Within HSE06 on r2SCAN geometries, a Zn atom (bonded to 4 O; 3.53 Å from the defect) at interstitial H (charge -1; as H on metal; nearest metals Zn at 1.6 Å, In at 2.2 Å, Zn at 2.4 Å, Zn at 3.1 Å and In at 3.3 Å) in amorphous In-Zn-O with In:Zn = 1:2 (remark: such values missed their lab check; a learned potential made the glass; usually not the lowest form at this charge) is found to have a nuclear quadrupole coupling constant C_Q of ⁶⁷Zn of 29.7 MHz. Within DFT (r2SCAN), a Zn atom (neighbours O at 1.87, 1.91, 2.07, 2.15 and 2.46 Å; nearest metal Ga at 2.72 Å; 2.26 Å from the defect) at interstitial H (charge +1; as a hydroxyl; nearest metals Zn at 2.3 Å, Zn at 2.3 Å, Zn at 2.5 Å, Zn at 2.6 Å and Zn at 2.6 Å) in amorphous Ga-Zn-O with Ga:Zn = 1:5 (remark: such values missed their lab check; a learned potential made the glass) is found to have a nuclear quadrupole coupling constant C_Q of ⁶⁷Zn of -29.8 MHz and a η$_{Q}$ of 0.58.